{"formula": "AcCCl", "sg": "C2/m, no. 12", "xc": "r²SCAN+rVV10", "ΔH_f [eV atom⁻¹]": -1.48}
{"formula": "Ba3Mn2O8", "sg": "R-3m", "xc": "r²SCAN+U", "shear modulus μ [GPa]": 34.9, "modulus of elasticity [GPa]": 91.3, "Poisson's coefficient ν": 0.31, "density [g/cc]": 5.33, "bulk modulus [GPa]": 78.4, "elastic anisotropy (universal index)": 0.30, "lab value": "density = 5.25 g/cm³"}
{"formula": "PaHo2K2Se6", "sg": "C2/m, no. 12", "xc": "r²SCAN+rVV10", "total magnetic moment without the 4f contribution [μB per formula unit]": 1, "non-4f contribution to the magnetisation [T]": 0.034}
{"formula": "Sr2CuAg3Sn4", "sg": "P-4m2", "xc": "r2SCAN", "unscreened intraband plasma energy [eV]": 5.37, "smallest principal value of unscreened ħω_p [eV]": 4.60, "lowest plasmon energy [eV]": 11.70, "−ε_1/ε_2 at 633 nm": 0.66, "absorptance averaged over the solar spectrum in the opaque limit [%]": 37, "luminous transmittance of a 10 nm thick film [%]": 50}
{"formula": "ScGa", "sg": "Pm-3m", "xc": "r2SCAN", "ε_2^inter(0.5 eV)": 12, "ε_2^inter(0.75 eV)": 16, "ε_2^inter(1 eV)": 23, "ε_2^inter(1.25 eV)": 45, "ε_2^inter(1.5 eV)": 39, "ε_2^inter(2 eV)": 26}
{"formula": "Sr3Cu4Zn4", "sg": "C2/m", "xc": "r2SCAN", "width of the photon-energy range with hyperbolic dispersion [eV]": 0.00, "average interband ε₂ between 800 and 2500 nm": 36}
{"formula": "PaCe6O12", "sg": "R-3, no. 148", "xc": "HSE06", "magnitude of the largest Ce magnetic moment within atomic spheres [μB]": 0.78}
{"formula": "Rh3Pt7", "sg": "C2/m", "xc": "r2SCAN", "elastic constant C11 [GPa]": 371, "elastic constant C12 [GPa]": 201, "elastic constant C13 [GPa]": 148, "elastic constant C22 [GPa]": 338, "elastic constant C23 [GPa]": 202, "elastic constant C33 [GPa]": 376}
{"formula": "Al6CuPd5", "sg": "Cmmm, no. 65", "xc": "r2SCAN", "wavelength of the reflectance dip [nm]": 550, "reflectivity at the dip wavelength [%]": 25}
{"formula": "AlInPd4Y2", "sg": "P-3m1, no. 164", "xc": "r2SCAN", "ε_2^inter(3 eV)": 8.7, "ε_2^inter(5 eV)": 7.1}
{"formula": "SrAgRu2O8", "sg": "C2/m", "xc": "r2SCAN", "V_zz at the Ru nucleus [×10²¹ V/m²]": 1.67, "asymmetry parameter of the electric field gradient at Ru": 0.35, "magnitude of e²qQ/h at the Ru site [MHz]": 18.6, "highest Ru NQR frequency [MHz]": 5.46}
{"formula": "LN-type SnZnO3", "xc": "r2SCAN", "elastic constant C11 [GPa]": 335, "elastic constant C12 [GPa]": 157, "elastic constant C13 [GPa]": 128, "elastic constant C33 [GPa]": 272, "elastic constant C44 [GPa]": 78.5, "elastic constant C14 [GPa]": 0.9}
{"formula": "Cr2PtMnO8", "sg": "Cmmm, no. 65", "xc": "r²SCAN+U", "normalized volume derivative of the magnetic moment, (V/M)(dM/dV)": 0.83, "bulk modulus [GPa]": 242}
{"formula": "Al7Cu4Y3", "sg": "C2/m, no. 12", "xc": "r2SCAN", "ε_2^inter(0.5 eV)": 68, "ε_2^inter(0.75 eV)": 48, "ε_2^inter(1 eV)": 43, "ε_2^inter(1.25 eV)": 34, "ε_2^inter(1.5 eV)": 29, "ε_2^inter(2 eV)": 19}
{"formula": "Ni4La3Ge2", "sg": "C2/m, no. 12", "xc": "r2SCAN", "L*": 79, "CIELAB a*": 2, "CIE 1976 b* coordinate": 7, "CIELAB chroma C*": 7}
{"formula": "Al3La2Li", "sg": "R-3m, no. 166", "xc": "r2SCAN", "first-neighbor distance r(Li–Al) [Å]": 2.88, "shortest La–La distance [Å]": 3.29}
{"formula": "IrCuS4", "sg": "P2_1/c, no. 14", "xc": "r2SCAN", "elastic constant C46 [GPa]": -0.7}
{"formula": "NpFeBr6", "sg": "P-31m, no. 162", "xc": "HSE06", "calculated direct band gap [eV]": 2.77}
{"formula": "Ag2NiLa", "sg": "Cmcm, no. 63", "xc": "r2SCAN", "ε_2^inter(3 eV)": 11, "ε_2^inter(5 eV)": 5.9}
{"formula": "Sr3UO6", "sg": "P21/c", "xc": "r2SCAN", "effective mass of holes at 8° to the a-axis [m_0]": 2.3, "hole mass along the b-axis [m_0]": 2.4, "hole effective mass at 8° from the c* axis [m_0]": 6.5}
{"formula": "VCdI4", "sg": "C2/m, no. 12", "xc": "HSE06", "magnitude of the largest V magnetic moment within atomic spheres [μB]": 2.70}
{"formula": "Na2MgSnSe4", "sg": "C2", "xc": "r²SCAN+SOC", "VB spin splitting [meV]": 5, "linear-in-k valence-band spin-splitting parameter [eV Å]": 0.14, "spin splitting of the conduction band [meV]": 0.00, "coefficient α of the linear-in-k spin splitting in the conduction band [eV Å]": 0.12}
{"formula": "UAc2Na3Se6", "sg": "C2/m, no. 12", "xc": "r²SCAN+rVV10", "saturation magnetization [T]": 0.10}
{"formula": "Zr3Li5S8", "sg": "R-3m, no. 166", "xc": "r2SCAN", "real part of the dielectric function at 633 nm": 7.0, "imaginary part of the dielectric function at 633 nm": 0.88}